| Formula | System | Theory | d_min(Al_ads-Al_surf) [Å] | Shortest O–Al bond length between adsorbate and surface [Å] | Length of the longest C-C bond within the adsorbed species [Å] | Al–O bond length in the adsorbate [Å] | C–O bond length in the adsorbate [Å] | Al–N bond length in the adsorbate [Å] |
|---|---|---|---|---|---|---|---|---|
| Al(dmap) adsorbed on Al-terminated NiAl(100) | dmap: 1-dimethylamino-2-propoxide | rev-vdW-DF2 | 2.58 | 1.89 | 1.53 | 1.91 | 1.44 | 2.08 |